Calculated properties

monoclinic ScTi<sub>2</sub>Co in P2<sub>1</sub>/m was studied in PBEsol, where its enthalpy of formation equals -0.19 eV per atom.
monoclinic WBC in P2/m (superlattice, 1/1 stacking) was studied in r²SCAN, where its enthalpy of formation equals 0.08 eV per atom.
Within SevenNet-0 (machine-learned potential), tetragonal ordered Mg<sub>0.5</sub>Zn<sub>0.5</sub>SnSb<sub>2</sub> in I-4 (superlattice, 3/3 stacking) is found to have an enthalpy of formation of -0.10 eV per atom.
tetragonal BaPtRuGe<sub>2</sub> in I-4m2 was studied in r²SCAN, where its enthalpy of formation equals -0.71 eV per atom.